DFT results

We ran transition-state theory on rev-vdW-DF2//r2SCAN+rVV10 on tetrakis(dimethylamido)titanium adsorbed on a full inhibitor layer of aniline (bound by aniline → C6H6N* + ½ H2; 1.9 per nm²), less one molecule per cell, on Ru(0001) (clean surface) (A = 1.57 nm² per cell) (remark: not checked against measurements; with estimated vibrations) and found that its Arrhenius desorption activation energy of the intact molecule at 250 °C is 2.18 eV, its log10[k_des,mol (s⁻¹)] at 150 °C is -2.2, its log10[k_des,mol (s⁻¹)] at 250 °C is 2.8 and its log10[k_des,mol (s⁻¹)] at 350 °C is 6.2.

We ran RPBE//rev-vdW-DF2 on CH₃NCHC(CH₂)O(ads) → CH₃NCC(CH₂)O(ads) + H(ads) on Ni-terminated δ-Ni₂Si(100) (axes b < a < c) and found that its reaction barrier measured from the adsorbed reactant is 1.07 eV.

We ran a collision-limit estimate on ωB97M-V//PBE0-D3(BJ) on the gas-phase reaction In(NH2) → In + NH2 (remark: not checked against measurements; spin-orbit coupling is treated only roughly) and found that its common logarithm of an upper bound on the high-pressure-limit rate constant in s⁻¹ at 200 °C is -17.4, its common logarithm of an upper bound on the high-pressure-limit rate constant in s⁻¹ at 300 °C is -11.6 and its common logarithm of an upper bound on the high-pressure-limit rate constant in s⁻¹ at 400 °C is -7.6.

We ran DFT-LDA on polar orthorhombic (Pca21) ZrO2 with Ce on 12.5% of the cation sites, with the dopants clustered on neighbouring sites (stress-free, Zr28Ce4O64 cell, uniform polarization reversal with oxygen crossing the cation planes, through Pbcm) (remark: the same calculation in r2SCAN+rVV10 missed its lab check; real films switch at far lower fields) and found that its E_c (intrinsic, max. path slope, forward) is 14.2 MV/cm and its intrinsic coercive field from the maximum slope of the switching path, backward is 14.2 MV/cm.

When an interstitial Cu atom (Cuᵢ) in paratellurite (tellurium dioxide) is calculated with r2SCAN with HSE06 band edges (remark: a lower state may be missing; a charge may not be stable; the carriers may be the host's own), the maximum stable charge state is 3 e.

We ran DFT (PBEsol) on the band of the C-H stretch of CH3 bonded to N (the 3rd highest in wavenumber of 3 such; one mode per cell) at the reacting site after the step SiMe3(NMe2) → SiMe3* + NMe2* on clean (1̄11) surface of HfO₂ in the monoclinic phase (in-plane cell area of 1.3 nm²) (remark: the product may have lower forms) and found that its mean bond distance of the stretching bonds is 1.134 Å.

When an O atom (bonded to 1 Ga and 3 Zn; 3.95 Å from the defect) at interstitial H (charge +1; as a hydroxyl; nearest metals Zn at 2.5 Å, Zn at 2.7 Å, In at 2.7 Å, Zn at 2.7 Å and Ga at 2.8 Å) in a-In–Ga–Zn–O with cation ratio In:Ga:Zn = 1:3:6 is calculated with LAK on r2SCAN geometries (remark: such values missed their lab check; a learned potential made the glass; includes a lasting rearrangement of the glass), the C_Q (e²qQ/h) of ¹⁷O is -3.28 MHz.

When an ordered monolayer of the carboxylic acid C9H18O2 (R-COOH → RCOO* + ½ H2, R = octyl) on adsorbate-free Cu(111) surface (molecular coverage 5.21 nm⁻², 2 per periodic cell) is calculated with BEEF-vdW on rev-vdW-DF2 geometries (remark: not checked against measurements), the reaction energy per molecule relative to the uncoated surface and gas-phase molecules (negative = favorable) is -0.83 eV and the substrate work function before coating is 4.99 eV.

When acac* + O* → CH₃C(O)CHC(CH₂)O* + OH* on the Rh(211) surface (acac: acetylacetonate) is calculated with RPBE//rev-vdW-DF2 (remark: a lower path, on which other bonds change too, may exist; the barrier may be too low, as DFT didn't follow the whole path), the activation energy E_a (reference: reactants adsorbed separately) is 1.20 eV.

When an O atom (bonded to 2 Si at 1.61 to 1.65 Å with an angle of 138°; 2.4 Å from the defect's centre; 0.3 Å into the amorphous SiO2 from the interface) at an O vacancy with added H (charge 0; spin moment 1 μB; 1.1 Å into the Si from the interface) in a stack of SiO2 on Si(001) (model 2) is calculated with PBEsol ΔSCF on HSE06 geometries (remark: atoms' shifts narrowly missed their lab check; one small model of the interface; the mean of any spin-split line; the passivant doesn't stay bonded at the defect), the defect-induced shift in the O 1s binding energy of the same atom is -0.08 eV.

When interstitial Zn in zinc-blende SiGe [F-43m] (an ordered alloy, in its lowest form at each charge) is calculated with r2SCAN meta-GGA (remark: not checked against measurements), the relaxation volume in charge state 0 is 13.2 Å³, the slope of the defect formation energy versus biaxial strain in the (001) plane (tensile positive) for charge state 0 is -90 meV/% and the strain derivative of the defect formation energy under uniaxial tension along [110], charge state 0 is -44 meV/%.

We ran HSE06-D3(BJ)//r2SCAN+rVV10 on the etch step (*Si)3Si(NH2) + H2O(g) → (*Si)2Si(NH2)(OH) + *SiH (H2O breaking the Si-Si back bond) on Si(111), with one H on each top Si atom (1.15 nm² cell) (remark: not checked against measurements) and found that its adsorption energy of the pre-reaction complex (negative if exothermic) is -0.29 eV and its reaction energy ΔE_r (product relative to isolated reactants) is 0.14 eV.

When the HF–NiSi(010) adsorption system (nickel/silicon surface termination, Miller indices in the b < a < c setting) is calculated with detailed balance with unit sticking on optB88-vdW//rev-vdW-DF2 (remark: the same calculation in rev-vdW-DF2 missed its lab check on binding energies), the log10(k_des/s⁻¹) at 200 °C is 11.7, the log10(k_des/s⁻¹) at 300 °C is 12.0 and the log10(k_des/s⁻¹) at 400 °C is 12.1.

When a (011)-oriented surface of titanium disilicide [Fddd] (outer planes as cut: Ti2/Si2/Si2/Ti2 at depths of 0.0/1.0/2.0/3.0 Å, axes: 4.8 × 8.3 × 8.5 Å) is calculated with r2SCAN+rVV10//rev-vdW-DF2 (remark: not checked against measurements), the surface energy per unit area (at mid-range chemical potentials) is 3.0 J/m².

We ran r2SCAN meta-GGA on cubic SiC (3C, F-43m) with 6.25% of the carbon atoms replaced by aluminum (3.0×10²¹ cm⁻³) (neutral dopants in a periodic supercell, undoped r2SCAN lattice parameters, without SOC) (remark: not checked against measurements; its carriers are neither clearly free nor bound; the valence band edge is ill-defined) and found that its computed mean energy of the lowest minority-spin impurity band in the gap (above the valence band edge) is 0.97 eV, its computed bottom of the lowest minority-spin impurity band in the gap (above the valence band edge) is 0.77 eV, its computed top of the lowest minority-spin impurity band in the gap (above the valence band edge) is 1.48 eV, its degree of occupation of the lowest minority-spin impurity band in the forbidden gap is 96 %, its share on Al of the lowest minority-spin impurity band in the gap is 21 % and its contribution of the neighbors of Al to the lowest minority-spin impurity band in the gap is 33 %.

We ran rev-vdW-DF2 on the reaction Ni(cyclo[C(CHCH3)CHCHCHCH])* → Ni* + cyclo[C(CHCH3)CHCHCHCH]* on Ni(111) (remark: this method missed its lab check) and found that its reaction barrier measured from the adsorbed reactant is 0.34 eV.

We ran PBEsol + Kubo-Greenwood on antisite disorder in Ti3Al [P63/mmc] (long-range order parameter 0.00, where 1 is ordered and 0 random, atoms at rest, averaged over directions) (remark: not checked against measurements) and found that its residual (zero-temperature) resistivity is 178 μΩ-cm.

We ran scalar-relativistic r2SCAN on an isolated pair of neutral Mg and Pb atoms (lowest electronic state found, the interaction energy over the bare nuclei's repulsion) (remark: not checked against measurements) and found that its φ(r = 0.6 Å) is 0.0351, its φ(r = 0.7 Å) is 0.0247, its φ(r = 0.8 Å) is 0.0178 and its φ(r = 0.9 Å) is 0.0129.

When an In atom (bonded to 5 O; to 6 O without the defect; 2.40 Å from the defect) at an O vacancy holding one H (charge +1; as H on metal; the missing O was bonded to 2 In and 1 Ga; nearest metals Ga at 1.8 Å, In at 2.2 Å, In at 2.4 Å, Ga at 3.4 Å and Zn at 3.5 Å) in a-In–Ga–Zn–O with cation ratio In:Ga:Zn = 3:1:2 is calculated with LAK on r2SCAN geometries (remark: such values missed their lab check, which had only other elements; a learned potential made the glass), the C_Q(¹¹⁵In) is -180 MHz.

When the reactant complex of the gas-phase reaction Al(CH3CH(CH3)O)(CH3)2 + cyclo[NHSiH2NHSiH2] → Al(NHSiH2NHSiH2OCH(CH3)2)(CH3)2 (singlet; second reactant: a molecular model of a silazane ring of two Si; surface modeled: silicon nitride) is calculated with PW6B95-D3(BJ)//ωB97X-D3(BJ) (remark: not checked against measurements; a structure keeps a stray imaginary mode), the enthalpy minus the summed enthalpies of the isolated reactants, all at 298 K is -94.1 kJ/mol.

When an In atom (bonded to 5 O; 3.99 Å from the defect) at an O vacancy (charge 0; the missing O was bonded to 2 In and 2 Zn; nearest metals In at 1.7 Å, Zn at 1.8 Å, In at 2.4 Å, Ga at 3.0 Å and Zn at 3.5 Å) in amorphous form of InGaZnO₄ is calculated with LAK on r2SCAN geometries (remark: such values missed their lab check, which had only other elements; a learned potential made the glass; includes a lasting rearrangement of the glass), the C_Q(¹¹⁵In) is -281 MHz.

We ran r2SCAN with HSE06 band edges on S on O's site in rutile SnO2 [P42/mnm] (in the growth that favours it most, with chemical potentials relative to the elements of -0.5 eV for S and -2.57 eV for O) (remark: not checked against measurements) and found that its formation energy E_f of the defect with charge +2 for a Fermi level at the top of the valence band is 0.10 eV, its formation energy E_f of the defect with charge +1 for a Fermi level at the top of the valence band is 1.18 eV, its formation energy E_f of the defect with charge 0 for a Fermi level at the top of the valence band is 2.37 eV and its formation energy (E_F = E_g/2) is 2.37 eV.

We ran r2SCAN+rVV10 on wurtzite AlN with La on 16.7% of the cation sites ((0001) film at -3% biaxial strain, one quasi-random Al40La8N48 cell, single domain) and found that its piezoelectric tensor component e33 at fixed internal coordinates is -0.77 C m⁻², its e33 − e33^(0), with e33^(0) the clamped-ion term is 1.53 C m⁻² and its C33 at fixed internal atomic coordinates is 441 GPa.

When Mo on Ga's site in wurtzite GaN [P63mc] (net spin 1 μB at charge +2 and 2 μB at charge +1) is calculated with DD-r2SCAN + one-dimensional multiphonon theory with HSE06 coupling (remark: other routes probably dominate; such values missed their lab check badly, and real capture can be far faster), the σ_n(T = 300 K) for direct multiphonon capture of an electron at a defect of charge +2 is 5.3e-23 cm².